Within DFT-r2SCAN, (0001) cleavage through a layer of substitutional Cu on Ru sites in elemental ruthenium (P6₃/mmc) (7.9 Cu per nm² or 1 per 2 primitive cells of the plane, neutral cell, cut between atomic planes 2.13 Å apart) (remark: r2SCAN probably overstates the clean faces' magnetism) is found to have a maximum local magnetic moment at a rigid opening of 0.45 Å of 0.60 μ_B, a maximum local magnetic moment at a rigid opening of 0.55 Å of 0.62 μ_B, a maximum local magnetic moment at a rigid opening of 0.65 Å of 0.64 μ_B, a maximum local magnetic moment at a rigid opening of 0.9 Å of 0.64 μ_B, a maximum local magnetic moment at a rigid opening of 1.4 Å of 0.67 μ_B and a maximum local magnetic moment at a rigid opening of 2.2 Å of 0.87 μ_B.
A Mg–vacancy defect pair (Mg_Hf–V_O) in hafnium zirconate (Pc) (on the O site with 2 Hf + 1 Zr neighbours at a mean 2.11 Å, net spin 0 μB at charge 0 and 1 μB at charge -1) was studied in DD-r²SCAN (remark: the host also self-traps holes; such values missed their lab check), where its PL band width W(0 K) for hole capture by the -1 state equals 0.53 eV.
A Sn–Li defect pair (Sn_Si–Liᵢ) in α-quartz silicon(IV) oxide (P3₂21) (charge 0, spin 1/2, about C1 symmetry, nucleus: Si with 4 O at 1.59 to 1.62 Å, 3.22 Å from the atom with the most spin) was studied in r²SCAN on HSE06 geometries (remark: the isotropic part lacks core polarization), where its isotropic ²⁹Si hyperfine parameter A_iso equals -5.94 MHz and its ²⁹Si dipolar hyperfine coupling T (A∥ = a_iso + 2T) equals -1.32 MHz.
Within PBEsol ΔSCF on r²SCAN+rVV10 geometries, an N atom (bonded to H, N and C, and to Cu of the surface) of intact adsorbed tBuNHNH2 on clean (111) surface of copper (coverage 1.14 per nm²) (remark: not checked against measurements) is found to have a core-level N 1s binding-energy shift (relative to N bonded to H, N and C in gaseous tBuNHNH2, after adding the adsorbate-free surface's work function) of 0.26 eV.
Within optB88-vdW on rev-vdW-DF2 geometries, an ordered monolayer of the amine C8H19N (R-NH2 → RNH2*, R = octyl) on bare rutile GeO2(110) (remark: not checked against measurements; sensitive to the slab's thickness; a small difference, which magnifies errors) is found to have a ΔE_rxn per additional molecule for a coverage change from 2.80 to 3.74 nm⁻² (exothermic if negative) of -1.6 eV.
A Ga atom (bonded to 4 O; 3.52 Å from the defect) at interstitial H (charge -1; as a hydroxyl; nearest metals Ga at 2.4 Å, Ga at 2.6 Å, Ga at 2.6 Å, Ga at 2.7 Å and Ga at 2.8 Å) in amorphous Ga₂O₃ was studied in HSE06 on r²SCAN geometries (remark: such values missed their lab check; a learned potential made the glass; metals trap two of the electrons; includes a lasting rearrangement of the glass), where its ⁷¹Ga QCC (C_Q) equals -18.6 MHz.
outward hopping of H atoms at the Ti₅Si₃(0001) surface with Si/Ti termination (2.1 H atoms/nm², from its most stable site up to 2.15 Å deep to that on the surface, no tunneling) was studied in rev-vdW-DF2 + harmonic transition-state theory (remark: not checked against measurements), where its log10 of the rate coefficient in 1/s at 200 °C equals 12.6, its log10 of the rate coefficient in 1/s at 300 °C equals 12.7 and its log10 of the rate coefficient in 1/s at 400 °C equals 12.7.
Within optB88-vdW//rev-vdW-DF2, the reaction SiH4* → SiH3* + H* on Si-terminated TaSi2(10-12) precovered with 9.2 Cl per nm² (1.53 nm² cell) (remark: the same calculation in rev-vdW-DF2 missed its lab check on clean surfaces' barriers; the surface itself rearranges; an adsorbed state may be short-lived; the layer has a lower arrangement that the search missed; the layer rearranges into a higher form than its reference, and a lower one may exist; may include a further rebuilding of the surface; the layer is metastable) is found to have an activation energy from the adsorbed reactant of 1.25 eV.
Within DFT-r2SCAN, an H atom (neighbours Ga at 1.72 Å (which has 3 O), Ga at 1.74 Å (4 O); nearest O at 2.69 and 2.82 Å) at an O vacancy holding one H (charge 0; as H on metal; the missing O was bonded to 2 Ga and 1 Zn; nearest metals Ga at 1.8 Å, Ga at 1.9 Å, Zn at 3.3 Å, Ga at 3.3 Å and Ga at 3.3 Å) in amorphous gallium-zinc oxide (2:1 Ga:Zn) (remark: not checked against measurements; a learned potential made the glass; the structure isn't a minimum in HSE06; it may ionize in a larger cell; this form is never the stable one in HSE06) is found to have a ¹H a_iso of 9.9 MHz, a ¹H A-tensor principal value (smallest by absolute value) of 8.0 MHz, a ¹H HFCC (intermediate-magnitude principal component) of 8.2 MHz and a strongest principal hyperfine coupling to the hydrogen-1 nucleus of 13.6 MHz.
Within ωB97M-V/C-PCM//B3LYP-D4, the aqueous cleavage of the Si-O bond of Si(OH)3-OSi(OSiH3)3 (a cluster model of SiO2) by HF with H3O⁺ (3 further explicit waters, etchant at 1 mol/L, its parts already together, associative path) (remark: this method missed its lab check; in ωB97M-V/SMD it lies below a neighboring minimum, so is no barrier from that side) is found to have a G(TS2) − G(separated reactants) for H transfer at 25 °C of 33.6 kJ mol⁻¹.
Within B2GP-PLYP-D3(BJ)//ωB97X-D3(BJ), the gas-phase dissociative electron attachment e⁻ + Co(CO)(NO)(NMe3) → Co(CO)(NMe3) + NO⁻ (remark: not checked against measurements; spin-contaminated; an electronic state is unsure) is found to have an E_th (thermochemical, 0 K) of 1.46 eV.
Diffusion of interstitial C in zinc-blende boron monoarsenide (path: the lowest for long-range travel, charge -2) was studied in DFT-HSE06 (remark: an unconfirmed saddle; not checked against measurements), where its lowest eigenvalue of the saddle-point elastic dipole tensor relative to the orientation-averaged ground state (positive for lattice expansion) equals -10.7 eV, its intermediate principal value of the saddle-point elastic dipole tensor relative to the orientation-averaged ground state (positive = expansive) equals 0.2 eV and its highest principal value of the activation elastic dipole tensor (saddle point minus orientation-averaged ground state, positive for expansion) equals 10.5 eV.
a single Fe adatom at an A step (with a square microfacet) of Os(0001) was studied in r²SCAN+rVV10, where its adatom energy at the step bottom relative to the terrace equals -1.135 eV.
Within DFT-HSE06, an As substitutional on Ge (As_Ge) in alpha-germanium(II) selenide (Pnma) (with the pure elements as reservoirs) (remark: not checked against measurements) is found to have a formation energy at the VBM for charge state +1 of 0.12 eV.
The reaction P=O + H2 → P(H)-OH of one molecule with one P=O bond in phosphosilicate glass (PSG) with P:Si = 1:8 (Si₃₂P₄O₇₄ model) (at one 1.45 Å bond picked as typical, with the attacked P bonded to O at 1.45, O at 1.55, O at 1.58 and O at 1.58 Å, and the double bond's O to 1 P) was studied in PBE0-D3(BJ) on r²SCAN+rVV10 geometries (remark: the glass is a bond-switching model), where its calculated electronic gap of the cell at k = 0 before the gas molecule enters equals 7.51 eV, its calculated HOMO–LUMO gap of the reactant-complex cell at Γ equals 7.56 eV, its calculated zone-centre energy gap of the cell at the reaction's saddle point equals 6.21 eV and its calculated E_g(Γ) of the product cell equals 7.48 eV.
Within ωB97M-V//r²SCAN+rVV10, the reaction Sn* + 4 F* + 4 Si(CH3)3(OCH3)(g) → Sn vacancy + Sn(OCH3)4(g) + 4 SiF(CH3)3(g) at a top Sn atom (originally bonded to 6 F) on (001) SnF₄ surface (1.65 nm² cell) (remark: r2SCAN+rVV10 missed its lab check on which materials etch) is found to have an overall ΔE per removed atom of 3.41 eV.
Within rev-vdW-DF2, Si2Cl6 adsorbed on Si-terminated PtSi(011) (axes b < a < c) precovered with 3.8 PF3 per nm² (1.58 nm² cell) (remark: the layer has a lower arrangement that the search missed) is found to have a longest Cl-Si bond length in the adsorbate of 2.06 Å and a silicon–silicon bond length in the adsorbate of 2.34 Å.
Within LAK with a full core hole on r²SCAN geometries, an O atom (of a hydroxyl; neighbours In at 2.16 Å (which has 6 O), In at 2.22 Å (5 O), In at 2.46 Å (6 O); H at 0.970 Å; 0.97 Å from the defect) at interstitial H (charge +1; as a hydroxyl; nearest metals In at 2.5 Å, In at 2.6 Å, In at 2.6 Å, In at 2.8 Å and In at 3.1 Å) in amorphous In-Ga-Zn oxide (In:Ga:Zn = 10:1:1) (remark: such values missed their lab check; a learned potential made the glass; includes a lasting rearrangement of the glass) is found to have an O K-edge XAS onset shift vs. the same atom in the defect-free structure of 1.79 eV and a change in oxygen K-edge X-ray absorption centroid energy from that of the same atom without the defect of 0.76 eV.
Within r²SCAN+rVV10 on r²SCAN geometries, the recoil ejection of Al from the surface of fluorinated α-Al₂O₃(0001) (terminal F 5.1 nm⁻², bridging F 5.1 nm⁻²) (kick along the outward normal to the Al atom, which has 5 Al-O and 1 Al-F bonds to the surface and lies 3.24 Å below the highest atom, 1.37 nm² cell at 0 K) (remark: not checked against measurements) is found to have an unrelaxed removal energy of neutral Al (all atoms fixed) of 16.86 eV.
Within harmonic transition-state theory on RPBE//rev-vdW-DF2, the decomposition of surface-bound CH₃OH to surface-bound CH₃O and H on Mo(110) with 4.5 coadsorbed N(CH₃)₂ per nm² (1.12 nm² cell) (remark: the layer rearranges into a higher form than its reference, and a lower one may exist; the reactant is unbound in this method, so this means little) is found to have a decadic logarithm of the forward rate coefficient in s⁻¹ at 200 °C of 4.5, a decadic logarithm of the forward rate coefficient in s⁻¹ at 300 °C of 5.8 and a decadic logarithm of the forward rate coefficient in s⁻¹ at 400 °C of 6.7.
Within HSE06 ΔSCF on r²SCAN+rVV10 geometries, an O atom (in C3H8AlO2; bonded to C and Al; accepting an H bond from O) of the adsorbed product of the step O-AlMe(OiPr)* + H2O → O-Al(OH)(OiPr)* + CH4 (earlier: AlMe2(OiPr) monomer binds at O-H and loses Me as CH4) on a-Ta₂O₅ with OH coverage of 4.7 nm⁻² (coverage 0.79 per nm²) (remark: its lab check passed, but had no case like this; one small patch, and a learned potential made the glass; the surface is metastable, as it has a lower form; the product may have lower forms) is found to have an E_B(O 1s) (adsorbate-free surface E_vac = 0, calibrated to one experimental line) of 535.70 eV and an oxygen 1s core-electron binding energy shift (ΔCEBE) from the same level in the substrate of 0.39 eV.
An O atom (bonded to 1 Ga and 3 Zn; 3.52 Å from the defect) at an O vacancy (charge +2; the missing O was bonded to 1 Ga and 2 Zn; nearest metals Zn at 1.8 Å, Ga at 1.9 Å, Zn at 2.2 Å, Ga at 3.1 Å and Zn at 3.4 Å) in amorphous gallium-zinc oxide (1:2 Ga:Zn) was studied in HSE06 on r²SCAN geometries (remark: such values missed their lab check; a learned potential made the glass; includes a lasting rearrangement of the glass), where its ¹⁷O C_Q equals 3.53 MHz.
a C vacancy near the SiO₂/4H-SiC(11-20) interface (6.9 Å into the 4H-SiC from interface 1, at a site bonded to 4 Si) was studied in TASK (remark: one site in one model; a metastable level in HSE06; the same calculation in HSE06 missed its lab check), where its (0/-1) charge transition level above the VBM of 4H-SiC equals 2.62 eV and its (-1/-2) charge transition level above the VBM of 4H-SiC equals 2.35 eV.
Within PBEsol on r²SCAN geometries, Ge diffusion via vacancies in tungsten hemicarbide (P-31m) (on W's site, paired with a vacancy of W) (remark: not checked against measurements) is found to have a solute–vacancy binding energy (positive = attractive) of 1.29 eV.
The reaction Si-O + HCl → Si-Cl + H-O of one molecule with one Si-O bond in a-Zn₂SiO₄ (at one 1.63 Å bond picked as typical, with the attacked Si bonded to 4 O, and the leaving O to 1 Si and 2 Zn at angles of 122° and 129° to the bond, before the molecule comes) was studied in r²SCAN+rVV10 (remark: a learned potential made the glass), where its net Bader charge of the silicon atom under attack equals 3.22 e and its Bader charge q(O) of the leaving atom equals -1.48 e.
Within PBEsol (partly with r²SCAN force constants) + T-matrix and Boltzmann transport, a Ni substitutional on In (Ni_In) in bixbyite diindium trioxide (S6-symmetric In site, charge -1, 2 unpaired electrons, no free-carrier scattering) (remark: the same calculation in r2SCAN missed its lab check on dopants that give free carriers; the defect's scattering is probably a little low; leaves out scattering by the defect's spin or reorientation) is found to have a phonon thermal conductivity at 300 K and a defect density of 1 × 10¹⁷ cm⁻³ of 12.8 W m⁻¹ K⁻¹, a 300 K lattice thermal conductivity at a defect density of 1E18 cm-3 of 12.8 W m⁻¹ K⁻¹, a 300 K lattice thermal conductivity at a defect density of 1E19 cm-3 of 12.7 W m⁻¹ K⁻¹, a phonon thermal conductivity at 300 K and a defect density of 1 × 10²⁰ cm⁻³ of 12.3 W m⁻¹ K⁻¹ and a phononic thermal conductivity at 300 K with 1 × 10²¹ defects per cubic centimetre of 9.89 W m⁻¹ K⁻¹.
Within HSE06 ΔSCF on r²SCAN geometries, a F–Lu defect pair (F_O–Lu_Hf) in m-hafnium(IV) oxide (charge 0, on the O site with 3 Hf at 2.04 to 2.14 Å, atom: Hf with 6 O at 2.03 to 2.22 Å and 1 F at 2.11 Å, 2.1 Å from the defect) (remark: such values missed their lab check, which had only other elements; the frozen core may make Hf's shifts 10 to 20% too large) is found to have an E_B(Hf 4f) − E_B(Hf 4f, perfect crystal) of 0.30 eV.
Within PBEsol ΔSCF on r²SCAN+rVV10 geometries, an S atom (in C2H5S; bonded to C, and to 3 Y of the surface) of reacted EtSH (split into C2H5S (on Y) and H (on O)) on fluorinated bixbyite Y2O3(111), with 3.1 bridging F per nm² (coverage 0.52 per nm²) (remark: its lab check passed, but had no case like this; other products may be lower) is found to have an E_B(S 2p3/2) (adsorbate-free surface E_vac = 0, calibrated to one experimental line) of 166.26 eV.
Zr at the coincidence interface of Cu(001) with TiN(001) (substituting for Cu 2.7 Å from the interface plane, one solute atom per 0.83 nm², matched at 13:9 surface cells, rotated by 33.7°, TiN strained by 1.5% and 1.5%) was studied in DFT-r2SCAN (remark: not checked against measurements; an idealized interface, with no sites tried inside the TiN), where its ΔE_seg (bulk Cu substitutional reference, negative = exothermic segregation) equals -1.10 eV.
a single H adatom on bare monoclinic ZrO2(-111) was studied in DFT-PBEsol (remark: the same calculation in r2SCAN+rVV10 missed its lab check on barriers; it may desorb before it hops; the saddle lies beneath the surface), where its hopping barrier in the direction with the second-lowest diffusion barrier equals 1.785 eV.
Within HISS, an O₂Si≡Si• centre near the SiO₂/Si(111) interface (1.4 Å into the amorphous SiO2 from interface 1, total charge 0, reaction: Si• + HF → Si-F + H) (remark: one path at one site in one model; the released atom ends up bonded, not free; not checked against measurements) is found to have an E_TS − E_IS of 0.24 eV.
Within DFT-r2SCAN, an O atom (bonded to 3 In and 1 Zn; 2.47 Å from the defect) at an O vacancy holding one H (charge +1; as H on metal; the missing O was bonded to 3 In and 1 Zn; nearest metals Zn at 1.9 Å, In at 2.1 Å, In at 2.2 Å, In at 2.8 Å and Zn at 3.0 Å) in amorphous In-Ga-Zn-O (In:Ga:Zn = 5:1:3) (remark: such values missed their lab check; a learned potential made the glass) is found to have a ¹⁷O C_Q of 4.22 MHz and an asymmetry parameter η of the electric field gradient tensor of 0.09.